First-principles data

DFT-PBEsol run on MgAu2Al (space group P4/mmm) finished: average DOS within approximately ±0.2 eV of the Fermi level = 0.260 states/eV per atom, mean Fermi speed = 12.22 10⁵ m/s, modulus of rigidity (Hill average) = 31.43 GPa, modulus of elasticity (Hill average) = 86.45 GPa, C11 = 180.8 GPa, C12 = 63.42 GPa
DFT (LDA) run on CuAu-ordered copper aluminum selenide, +1.6% uniaxial strain along [110], other dimensions held (remark: without LO-TO splitting) finished: highest-frequency Γ mode without LO–TO splitting = 376 1/cm
DFT-PBEsol run on CaOs2Al3 (space group P4/mmm) finished: C33 = 149.5 GPa, C44 = 83.79 GPa, Poisson's ratio (Voigt–Reuss–Hill average) = 0.253, longitudinal sound velocity vl (polycrystalline) = 5.013 km/s, transverse sound velocity vt of the polycrystalline aggregate = 2.881 km/s, elastic Debye temperature θD = 375.5 K
B3PW91 run on InAlSb2 (space group R3m), -0.75% biaxial strain in the (0001) plane finished: calculated direct band gap = 1.390 eV
DFT-r2SCAN run on LaAuNiZn (space group R3m) finished: formation energy from the elements = -0.5 eV atom⁻¹
DFT (LDA) run on Ge2Si5C (space group Amm2) finished: average DOS within approximately ±0.4 eV of the Fermi level = 0.096 states/eV per atom
PBEsol+SOC run on trimanganese silicide (Mn3Si) (space group Pm-3n) finished: net magnetic moment μ = 0.4 μB/atom
DFT-r2SCAN run on Ti2Nb2C3 (space group I4/mmm), on the lattice of Ti2W2C3 finished: phonon contribution to the basal-plane electrical resistivity at room temperature = 24.12 μΩ-cm, 300 K lattice-scattering resistivity along c = 38.59 μΩ-cm, λe-ph = 0.515, electron mean free path at room temperature = 4.250 nm
DFT-r2SCAN run on Ni3S (space group Cmcm) finished: minimum optical phonon frequency ω_min at the Γ point (imaginary modes negative) = 81.20 1/cm
DFT-r2SCAN run on Ba2AgAuAsP (space group Cm) finished: average distance from Ag to its 3 nearest neighbors = 2.623 Å, average distance from Au to its 3 nearest neighbors = 2.613 Å
MACE-MPA-0 (machine-learned potential) run on Na2TlNbO4 (space group I-42m) (remark: doubtful: it relaxed to a cell whose proportions differ from the given one's by over 8%; without LO-TO splitting) finished: highest-frequency Γ mode without LO–TO splitting = 748 1/cm
GFN1-xTB (tight binding) run on SnSi9 (space group I-4) (remark: doubtful) finished: me* = 0.39 m_0
AM05 run on MgSc2GeO6 (space group R3) finished: volume per atom = 11 Å^3/atom
rVV10 run on HfZrSnS6 (space group P312) finished: modulus of rigidity (Hill average) = 19.79 GPa, modulus of elasticity (Hill average) = 50.23 GPa, C11 = 114.0 GPa, C12 = 33.17 GPa, C13 = 12.81 GPa
B1WC run on Ga4NAs2Sb (space group I-42m), at 1 GPa finished: volume per atom = 20 Å^3/atom
RS-DDH run on MgHN (space group Ama2) finished: calculated band gap Eg = 4.9 eV
GW (G0W0 from r2SCAN) run on BeCd3TeS3 (space group R3m), on the lattice of BeHg3TeS3 finished: calculated direct band gap = 2.210 eV
WC run on MnHgCl2 (space group C2/m) finished: volume per atom = 22 Å^3/atom
DFT-PBEsol run on Mn4Al3Si (space group P4/mmm), +2.25% biaxial strain in the (001) plane (remark: without LO-TO splitting) finished: highest-frequency Γ mode without LO–TO splitting = 356 1/cm
DFT-PBEsol run on CsRbAuAs (space group Ama2) (remark: doubtful) finished: average high-frequency dielectric constant = 7.311, polarization-averaged long-wavelength refractive index = 2.704
DFT-r2SCAN run on K2NbRuO6 (space group Fm-3m) finished: resistivity ρ at 300 K = 23 μΩ-cm
DFT-PBEsol run on Ga3AlAs2Sb2 (space group Pmm2), +1.6% biaxial strain in the (100) plane, other dimensions held (remark: without LO-TO splitting) finished: highest-frequency Γ mode without LO–TO splitting = 334 1/cm
DFT-HSE06 run on Zn5S2SeTe2 (space group Cm), -2% biaxial strain in the (001) plane finished: distance from zinc to the furthest atom in its first coordination sphere = 2.636 Å, strain perpendicular to the (001) plane = 1.895 %
DFT-r2SCAN run on Nb3W2V (space group P4/mmm) (remark: without LO-TO splitting) finished: highest-frequency Γ mode without LO–TO splitting = 250 1/cm
r2SCAN+rVV10 run on CdGe2I6 (space group C2/m) (remark: doubtful) finished: me* = 0.41 m_0
DFT-PBEsol run on Cs2PbCl5Br (space group I4mm) (remark: doubtful) finished: harmonic average of the effective mass of holes over crystal directions = 1.282 m_0
PET-OMat-S (machine-learned potential) run on NiAuSn2 (space group P-3m1) finished: minimum optical phonon frequency ω_min at the Γ point (imaginary modes negative) = 84.74 1/cm
HSE12s run on NbPt (space group Pmma) finished: volume per atom = 16 Å^3/atom
SevenNet-0+D3(BJ) (machine-learned potential) run on Al3GaPAs2Sb (space group P1) finished: modulus of rigidity (Hill average) = 27.77 GPa, modulus of elasticity (Hill average) = 73.83 GPa, maximum zone-centre vibrational frequency of the computational cell = 385.6 1/cm, ΔE_mix vs. I-4 Ga4PAs2Sb and I-4 Al4PAs2Sb = -6.383 meV/atom, Poisson's ratio (Voigt–Reuss–Hill average) = 0.330, HV (empirical estimate) = 4.193 GPa
DFT-r2SCAN run on V2Cu3Ir3 (space group P-6m2), on the lattice of V2Ru3Ir3 finished: resistivity ρ at 300 K = 46 μΩ-cm
SevenNet-0 (machine-learned potential) run on Zn2HgGe3As6 (space group C2) (remark: without LO-TO splitting) finished: highest-frequency Γ mode without LO–TO splitting = 239 1/cm
TM run on Ca2AsP7 (space group P1) finished: me* = 0.68 m_0